Calculated properties

At the HISS level, an undercoordinated Si site (three C neighbors, one dangling bond) to which Cl has been added near the boundary between Al2O3 and 4H-SiC(0001) (0.9 Å from the Al2O3/4H-SiC(0001) Si-face interface (interface 1), on the 4H-SiC side) (remark: one site in one model; the site was built around H, so may be tight; a lower structure may be missing; the passivant also bonds to other atoms; not checked against measurements) shows a reaction energy ΔE for passivation with Cl2 molecules as the atom reservoir (ΔE < 0 if exothermic, EF at midgap in 4H-SiC) of -3.00 eV and a passivation energy ΔE_pass with HCl as precursor and 1/2 H2 as by-product (negative = exothermic), EF at midgap of 4H-SiC of -1.98 eV.

According to HISS, a Si dangling bond with C, C, N back bonds plus an extra Cl, near the interface of nitrided SiO2 and 4H-SiC(11-20) (site 0.7 Å into 4H-SiC from slab interface 1) (remark: one site in one model; the site was built around H, so may be tight; a lower structure may be missing; includes a wider rearrangement of the stack; not checked against measurements) has a reaction energy ΔE for passivation with Cl2 molecules as the atom reservoir (ΔE < 0 if exothermic, EF at midgap in 4H-SiC) of -3.65 eV and a passivation energy ΔE_pass with HCl as precursor and 1/2 H2 as by-product (negative = exothermic), EF at midgap of 4H-SiC of -2.63 eV.

At the DFT (r2SCAN) level, defect complex of an oxygen vacancy and an added chlorine atom near the a-SiO2/a-InGaZnO4 heterointerface (5.6 Å deep in a-SiO2, measured from interface 1) (remark: one site in one model; a lower state of another sort isn't counted; not checked against measurements) shows an energy change on passivation, atoms exchanged with Cl2 molecules, Fermi level at midgap of amorphous InGaZnO4 (negative if exothermic) of -1.88 eV and a reaction energy for passivating the defect with HCl and liberating 1/2 H2, Fermi level at the middle of the amorphous InGaZnO4 band gap (exothermic negative) of -0.91 eV.